[r2SCAN] a-InGaZnO4 model prepared by cooling at 270 K/ps, Ga atom (bonded to 5 O at 1.88 to 1.99 Å), no defects, quench #4 (remark: such values missed their lab check; a learned potential made the glass): quadrupole interaction constant C_Q of the ⁷¹Ga nucleus = 9.4 MHz, quadrupole asymmetry parameter η = 0.77